Computed values

r2SCAN+rVV10//rev-vdW-DF2 gives Si2H6* dissociation into SiH3SiH2* and H* on Si-terminated NbSi2(10-12) with 5.2 preadsorbed I atoms per nm² (periodic surface cell of 1.53 square nanometres) (remark: the same calculation in rev-vdW-DF2 missed its lab check on clean surfaces' barriers; the layer rearranges into a higher form than its reference, and a lower one may exist; no saddle, as the path falls straight to the products; the top lies below the separated reactants or products) an energy of the highest point on the proposed reaction path with respect to the isolated adsorbed products of 0.65 eV.